Calculated properties

Formula, Space group, Case, Functional, Result
Cr3O8Zn3, R-3m, -, r²SCAN, theoretical density 5.50 g/cc; signed distance to the hull of all other phases (positive above) 23 meV/atom; E_coh 4.73 eV per atom; DOS at E_F 0.25 per eV per atom
HfNbTe4, P-3m1, -, optB86b-vdW, heat of formation -0.60 eV per atom
Pt3Si4, C2/m, -, r²SCAN, mean imaginary relative permittivity ε″ due to interband transitions in the 800–2500 nm range 24.6; average 700–1350 nm optical absorption per particle volume for a small spherical nanoparticle in water 7.0 μm² per μm³; average 400–700 nm optical absorption per particle volume for a small spherical nanoparticle in water 19.6 μm² per μm³
CrO6TaTi, P42nm, -, r²SCAN, theoretical density 6.50 g/cc; signed distance to the hull of all other phases (positive above) 1 meV/atom; E_coh 6.68 eV per atom
N3PSn, P21, temperature: 300, "Boltzmann equation in PET-MAD, on a structure that the potential relaxed and DFT didn't", "MLIP-BTE fraction of phonon thermal conductivity arising from intermode tunneling at 300 K 0.89 %; proportion of heat-carrying phonon scattering due to 4-phonon interactions at 300 K (Peierls-Boltzmann equation, machine-learning force field) 8.1 %; Λ_50 at 300 K (phonon BTE, MLIP) 152.7 nm; a-axis lattice thermal conductivity at 300 K (BTE, machine-learned potential) 8.99 W/m-K; lattice thermal conductivity κ_b at 300 K from BTE calculations with an ML potential 14.00 W/m-K; c-axis phonon thermal conductivity κ_ph at T = 300 K (Boltzmann transport equation, MLFF) 9.47 W/m-K"
AlCaHSi, P3m1, -, r2SCAN+rVV10, net magnetization 0.00 μB per atom
CaMg8, I4/mmm, -, isotropic Eliashberg theory in r2SCAN, superconducting T_c within the isotropic approximation to Eliashberg theory 0.0 K
BeGeAsP, Cc, -, HSE06, volume per atom 18.5 Å³/atom